Calculated properties

| Compound | Symmetry | Case | Functional | Remark | Result |
|---|---|---|---|---|---|
| AgInMg₂Se₄ | I4̄2m, No. 121 | - | GGA-PBEsol | - | ΔHf -0.79 eV per atom |
| InTa₃ | - | (110)-oriented film, about 7 Å thick, with Pb for the outermost In | GGA-PBEsol | - | mean nearest-neighbour (NN) spacing 2.794 Å; thickness d from the bottommost to the topmost atom 5.913 Å; distance from a substituted site to the nearest host atom in the film 3.050 Å |
| Al₃As₂Sb | P6₃mc, No. 186 | neutral Sb vacancy, 48-atom cell | LDA | doubtful: the moment doesn't fit the electron count, so bands are partly filled on this k-mesh | total spin magnetic moment of the cell 0.579 μB; largest on-site spin moment 0.151 μB |
| LaYS2 | R-3m | (11-20) surface, 7.9 Å film | MS-PBEl | doubtful: it includes the strain energy of another functional's geometry | surface energy per unit area 0.97 J/m² |
| Cd₅SSe₂Te₂ | Cm, No. 8 | - | HSE | - | cell volume per atom 30.6 Å³/atom |
| N₃Y₄ (100) surface | I4/mmm, No. 139 | 4.9 Å film | SOGGA | - | work function 2.25 eV |
| CuMg₃PtY₃Zn | P3, No. 143 | neutral Mg vacancy, 27-atom cell | r2SCAN+SOC | - | density of states N(E) averaged over approximately EF ± 0.4 eV 0.739 states/eV per atom |
| In₂N₂Sr | P6₃/mmc, No. 194 | - | r²SCAN | - | cell volume per atom 17.6 Å³/atom |
| Ag2TcI6 | R-3 | - | vdW-DF3-opt1 | doubtful: it includes the strain energy of another functional's geometry | ΔHf -0.42 eV per atom |
| H₄NiRb₂ | I4/mmm, No. 139 | - | GGA-PBEsol | - | electron effective mass m* 0.75 mₑ |
| Ru3Ga2Al | - | (010) film, about 13 Å thick ({110} on the underlying cubic axes) | vdW-DF3-opt1 | - | density of states N(E) averaged over approximately EF ± 0.2 eV 1.019 states/eV per atom |
| InPtSr (001) surface | P2₁3, No. 198 | 10.5 Å film | HSE | - | calculated energy gap 0.00 eV |